Simulation summary

[DD-PBE0 on HSE06 geometries] w-AlN, Hf-Mg pair (Hf(Al)–Mg(Al)), charge +1, spin 1/2, about Cs symmetry, nucleus: Al with 4 N at 1.89 to 1.90 Å, 2.85 Å from the atom with the most spin (remark: the isotropic part lacks core polarization): ²⁷Al Fermi contact coupling A_iso = 9.28 MHz, axial part b of the aluminum-27 hyperfine interaction (A∥ = A_iso + 2b) = 0.44 MHz
[PBEsol on HSE06 geometries] sapphire (Al2O3), Cl-Hf pair (Cl(O)–Hf(Al)), charge +1, spin 1/2, about C1 symmetry, nucleus: Al with 6 O at 1.84 to 2.00 Å, 3.48 Å from the atom with the most spin (remark: the isotropic part lacks core polarization): ²⁷Al Fermi contact coupling A_iso = 28.5 MHz, axial part b of the aluminum-27 hyperfine interaction (A∥ = A_iso + 2b) = 1.61 MHz